First-principles data

1. amorphous InGaZnO4 (cooled at 270 K/ps), O atom (bonded to 2 Ga and 1 Zn at 1.83 to 1.97 Å), defect-free, quenched sample 7: LAK on r²SCAN geometries (remark: such values missed their lab check; a learned potential made the glass) ¹⁷O C_Q 4.30 MHz
2. amorphous In-Ga-Zn-O (In:Ga:Zn = 4:2:3), O atom (bonded to 2 In and 2 Zn; 2.40 Å from the defect) at an O vacancy (charge +2; the missing O was bonded to 2 In, 1 Ga and 1 Zn; nearest metals Ga at 2.1 Å, In at 2.4 Å, In at 2.5 Å, Zn at 2.7 Å and In at 3.0 Å): r²SCAN (remark: such values missed their lab check; a learned potential made the glass) ¹⁷O C_Q -1.94 MHz, ηQ 0.37
3. amorphous In-Ga-Zn-O (In:Ga:Zn = 1:4:1), O atom (bonded to 2 Ga and 1 Zn at 1.80 to 1.97 Å), defect-free, quenched sample 2: HSE06 on r²SCAN geometries (remark: such values missed their lab check; a learned potential made the glass) ¹⁷O C_Q 5.29 MHz
4. amorphous In-Ga-Zn-O (In:Ga:Zn = 1:1:2), O atom (bonded to 3 In and 1 Zn; 3.44 Å from the defect) at interstitial H (charge +1; as a hydroxyl; nearest metals Zn at 2.4 Å, Zn at 2.6 Å, Zn at 2.9 Å, In at 2.9 Å and In at 3.4 Å): r²SCAN (remark: such values missed their lab check; a learned potential made the glass) ¹⁷O C_Q 1.56 MHz, ηQ 0.32